Calculated properties

Within ωB97M-V//ωB97X-D3(BJ), gaseous W(CO)4(N2) (name: tetracarbonyl(dinitrogen)tungsten) (remark: not checked against measurements; far from the other functionals) is found to have an IE_v of 7.86 eV and an IE_ad of 7.70 eV.
gaseous TiCl4(CO) (name: carbonyltetrachlorotitanium) was studied in B2GP-PLYP-D3(BJ)//ωB97X-D3(BJ) (remark: not checked against measurements), where its IE_v equals 11.34 eV, its IE_ad equals 10.38 eV, its EA (vertical) equals 2.14 eV, its EA (adiabatic) equals 2.73 eV and its VDE of the anion equals 3.10 eV.
gaseous InMe2Br (name: bromodimethylindium) was studied in ωB97M-V//ωB97X-D3(BJ) (remark: not checked against measurements), where its IE_v equals 9.53 eV, its IE_ad equals 8.86 eV, its EA (adiabatic) equals 0.88 eV and its VDE of the anion equals 1.80 eV.
gaseous AlFI2 (name: fluorodiiodoaluminium) was studied in r²SCAN-D4//ωB97X-D3(BJ) (remark: this method's mean absolute error is over its lab check's limit), where its IE_v equals 9.55 eV.
Within CCSD(T)//ωB97X-D3(BJ), gaseous AlF(OH) (name: fluoro(hydroxo)aluminium) (remark: not checked against measurements) is found to have an IE_v of 8.79 eV, an IE_ad of 7.91 eV, an EA (vertical) of 1.44 eV, an EA (adiabatic) of 1.70 eV and a VDE of the anion of 1.98 eV.
gaseous GeH2(CF3) (name: dihydrido(trifluoromethyl)germanium) was studied in r²SCAN-D4//ωB97X-D3(BJ) (remark: not checked against measurements), where its IE_v equals 9.40 eV, its IE_ad equals 8.50 eV, its EA (vertical) equals 1.58 eV, its EA (adiabatic) equals 2.36 eV and its VDE of the anion equals 2.96 eV.
gaseous MoF3(NH2) (name: amidotrifluoromolybdenum) was studied in B2GP-PLYP-D3(BJ)//ωB97X-D3(BJ) (remark: not checked against measurements; spin-contaminated), where its IE_v equals 8.91 eV and its EA (vertical) equals 0.43 eV.
gaseous AlH3(PH3) (name: trihydrido(phosphine)aluminium) was studied in CCSD(T)//ωB97X-D3(BJ) (remark: not checked against measurements), where its IE_v equals 10.36 eV, its IE_ad equals 9.12 eV, its adiabatic electron affinity (anion is a weakly bound complex of fragments) equals 0.12 eV and its vertical electron detachment energy of the weakly bound anionic fragment complex equals 2.68 eV.
Within PBE0-D3(BJ)//ωB97X-D3(BJ), gaseous Se(CF3)2 (name: bis(trifluoromethyl)selenium) is found to have an IE_v of 10.39 eV.
Within PBE0-D3(BJ)//ωB97X-D3(BJ), gaseous AsCl2 (name: arsenic dichloride) (remark: not checked against measurements) is found to have an IE_v of 8.79 eV, an IE_ad of 8.67 eV and an EA (vertical) of 1.45 eV.
gaseous SiMe3(OPh) (name: trimethyl(phenoxy)silane) was studied in B2GP-PLYP-D3(BJ)//ωB97X-D3(BJ) (remark: not checked against measurements), where its IE_v equals 8.57 eV and its IE_ad equals 7.96 eV.
gaseous SbF4 (name: antimony tetrafluoride) was studied in PBE0-D3(BJ)//ωB97X-D3(BJ) (remark: not checked against measurements), where its IE_v equals 11.46 eV, its IE_ad equals 10.00 eV, its EA (vertical) equals 3.60 eV, its EA (adiabatic) equals 4.53 eV and its VDE of the anion equals 5.21 eV.
gaseous TaCl4(StBu) (name: (tert-butanethiolato)tetrachlorotantalum) was studied in B2GP-PLYP-D3(BJ)//ωB97X-D3(BJ) (remark: not checked against measurements), where its IE_v equals 9.64 eV, its IE_ad equals 8.50 eV, its EA (vertical) equals 2.13 eV, its EA (adiabatic) equals 2.39 eV and its VDE of the anion equals 2.59 eV.
Within PBE0-D3(BJ)//ωB97X-D3(BJ), gaseous PtCl4 (name: platinum tetrachloride) (remark: not checked against measurements) is found to have an IE_v of 10.55 eV, an EA (vertical) of 4.85 eV, an EA (adiabatic) of 4.96 eV and a VDE of the anion of 5.08 eV.
gaseous HOI (name: hypoiodous acid) was studied in B2GP-PLYP-D3(BJ)//ωB97X-D3(BJ) (remark: not checked against measurements), where its IE_v equals 9.68 eV, its IE_ad equals 9.63 eV, its EA (vertical) equals 0.57 eV, its EA (adiabatic) equals 1.54 eV and its VDE of the anion equals 3.01 eV.
Within r²SCAN-D4//ωB97X-D3(BJ), gaseous WH2F3 (name: trifluorodihydridotungsten) (remark: not checked against measurements) is found to have an IE_v of 8.73 eV, an IE_ad of 8.40 eV and an EA (vertical) of 0.81 eV.
gaseous InCl2(OH) (name: dichloro(hydroxo)indium) was studied in CCSD(T)//ωB97X-D3(BJ) (remark: not checked against measurements), where its IE_v equals 11.77 eV, its IE_ad equals 10.74 eV, its EA (vertical) equals 0.89 eV, its EA (adiabatic) equals 2.07 eV and its VDE of the anion equals 3.20 eV.
gaseous c-C3H6 (name: cyclopropane) was studied in PBE0-D3(BJ)//ωB97X-D3(BJ), where its IE_v equals 10.78 eV and its IE_ad equals 9.67 eV.
gaseous SiHBrI (name: bromoiodosilyl radical) was studied in CCSD(T)//ωB97X-D3(BJ) (remark: not checked against measurements), where its IE_v equals 8.33 eV, its EA (vertical) equals 1.80 eV, its EA (adiabatic) equals 2.69 eV and its VDE of the anion equals 3.30 eV.
gaseous TiCl3(NH3) (name: amminetrichlorotitanium) was studied in B2GP-PLYP-D3(BJ)//ωB97X-D3(BJ) (remark: not checked against measurements), where its IE_v equals 7.52 eV, its IE_ad equals 7.18 eV, its EA (vertical) equals 0.78 eV, its EA (adiabatic) equals 1.39 eV and its VDE of the anion equals 1.94 eV.
Within PBE0-D3(BJ)//ωB97X-D3(BJ), gaseous MgBr2 (name: magnesium dibromide) is found to have an IE_v of 10.25 eV.
gaseous [GaI3]2 (name: gallium triiodide dimer) was studied in ωB97M-V//ωB97X-D3(BJ), where its IE_v equals 9.20 eV.
gaseous Si(SiH3)Cl2 (name: dichloro(silyl)silicon) was studied in ωB97M-V//ωB97X-D3(BJ) (remark: not checked against measurements), where its IE_v equals 8.12 eV, its EA (vertical) equals 1.69 eV, its EA (adiabatic) equals 2.55 eV and its VDE of the anion equals 3.12 eV.
Within ωB97M-V//ωB97X-D3(BJ), gaseous SiF2(OH)2 (name: difluorodihydroxysilane) (remark: not checked against measurements) is found to have an IE_v of 13.04 eV and an IE_ad of 11.96 eV.
gaseous AlCl(NMe2) (name: chloro(dimethylamido)aluminium) was studied in r²SCAN-D4//ωB97X-D3(BJ) (remark: not checked against measurements), where its IE_v equals 8.19 eV, its IE_ad equals 7.24 eV, its EA (vertical) equals 1.08 eV, its EA (adiabatic) equals 1.56 eV and its VDE of the anion equals 1.97 eV.
Within PBE0-D3(BJ)//ωB97X-D3(BJ), gaseous Sc(NH2) (name: amidoscandium) (remark: not checked against measurements; not a one-electron transition, so may not be a spectrum's first strong band) is found to have an IE_v of 5.95 eV.
Within r²SCAN-D4//ωB97X-D3(BJ), gaseous SiH2(NSi2H6) (name: (disilylamido)dihydridosilicon) (remark: not checked against measurements) is found to have an IE_v of 7.82 eV, an IE_ad of 6.78 eV, an EA (vertical) of 0.75 eV, an EA (adiabatic) of 1.60 eV and a VDE of the anion of 2.39 eV.
gaseous MoCl2Br3 (name: tribromodichloromolybdenum) was studied in ωB97M-V//ωB97X-D3(BJ) (remark: not checked against measurements; unsure, as CCSD(T) disagrees), where its IE_v equals 9.33 eV.
Within PBE0-D3(BJ)//ωB97X-D3(BJ), gaseous POBr2 (name: dibromooxophosphorus) (remark: not checked against measurements) is found to have an IE_v of 9.74 eV, an IE_ad of 8.71 eV, an EA (vertical) of 2.76 eV, an EA (adiabatic) of 3.63 eV and a VDE of the anion of 4.20 eV.
gaseous SnMe3(Me-amd) (name: (N,N'-dimethylacetamidinato)trimethyltin) was studied in B2GP-PLYP-D3(BJ)//ωB97X-D3(BJ) (remark: not checked against measurements), where its IE_v equals 7.54 eV and its IE_ad equals 7.18 eV.
Within r²SCAN-D4//ωB97X-D3(BJ), gaseous TiF2(OH) (name: difluoro(hydroxo)titanium) (remark: not checked against measurements) is found to have an IE_v of 8.66 eV, an IE_ad of 8.32 eV, an EA (vertical) of 0.39 eV, an EA (adiabatic) of 0.58 eV and a VDE of the anion of 0.95 eV.
Within ωB97M-V//ωB97X-D3(BJ), gaseous Pt(CO)4 (name: tetracarbonylplatinum) (remark: not checked against measurements) is found to have an IE_v of 9.14 eV, an adiabatic electron affinity (anion is a weakly bound complex of fragments) of 0.63 eV and a vertical electron detachment energy of the weakly bound anionic fragment complex of 1.32 eV.